Simulation summary

orthorhombic Na2ZnSe2 [#72] was studied in r²SCAN+rVV10, where its crystallographic density D_x equals 3.87 g/cm³, its decomposition energy (negative if stable) equals 8 meV per atom and its atomisation energy per atom equals 2.97 eV per atom.
Within r²SCAN+rVV10, monoclinic SbSi2Te4 [#12] is found to have a crystallographic density D_x of 5.66 g/cm³, a decomposition energy (negative if stable) of 223 meV per atom, an atomisation energy per atom of 3.10 eV per atom and a N(E_F) of 0.28 per eV per atom.
When ZnGa2S4 (I-4) is measured, the density is 3.8 g/cm³ (defect chalcopyrite, structure assignment uncertain). Within DFT-r2SCAN, defect chalcopyrite zinc thiogallate is found to have a crystallographic density D_x of 3.77 g/cm³, a decomposition energy (negative if stable) of -30 meV per atom and an atomisation energy per atom of 3.60 eV per atom.
Within r²SCANh, monoclinic Ca8Mg8(AsO4)7(PO4)F8 [#5] is found to have a crystallographic density D_x of 3.76 g/cm³ and a decomposition energy (negative if stable) of 0 meV per atom.
When UNi5 (F-43m) is measured, the density is 11.31 g/cm³ (face-centered cubic). Within DFT-r2SCAN, cubic UNi5 [#216] is found to have a crystallographic density D_x of 11.71 g/cm³, a decomposition energy (negative if stable) of 6 meV per atom, an atomisation energy per atom of 5.00 eV per atom and a N(E_F) of 0.60 per eV per atom.
monoclinic Sc30Ta6N35S [#8] (no spin) was studied in DFT-r2SCAN, where its crystallographic density D_x equals 6.05 g/cm³, its atomisation energy per atom equals 6.76 eV per atom and its N(E_F) equals 0.208 per eV per atom.
hexagonal Nb2Cu3Ga [#194] was studied in DFT-r2SCAN, where its crystallographic density D_x equals 8.83 g/cm³, its decomposition energy (negative if stable) equals 65 meV per atom, its atomisation energy per atom equals 4.68 eV per atom and its N(E_F) equals 0.89 per eV per atom.
triclinic Ag7Cd4InGe4S16 [#1] was studied in DFT-r2SCAN, where its crystallographic density D_x equals 4.72 g/cm³, its decomposition energy (negative if stable) equals 50 meV per atom and its atomisation energy per atom equals 3.23 eV per atom.
Within r²SCAN+U+rVV10, tetragonal BiNiO4 [#109] is found to have a crystallographic density D_x of 7.91 g/cm³ and a decomposition energy (negative if stable) of 100 meV per atom.
orthorhombic CeNb2N4 [#63] was studied in DFT-r2SCAN, where its crystallographic density D_x equals 7.49 g/cm³, its decomposition energy (negative if stable) equals 11 meV per atom, its atomisation energy per atom equals 6.57 eV per atom and its N(E_F) equals 0.50 per eV per atom.
Within r²SCAN+rVV10, monoclinic Ag2GaSe3 [#9] is found to have a crystallographic density D_x of 5.83 g/cm³, a decomposition energy (negative if stable) of 70 meV per atom, an atomisation energy per atom of 3.22 eV per atom and a N(E_F) of 0.57 per eV per atom.
Within DFT-r2SCAN, Ba2OTe [P4/nmm] is found to have a crystallographic density D_x of 5.37 g/cm³, a decomposition energy (negative if stable) of -46 meV per atom and an atomisation energy per atom of 4.78 eV per atom.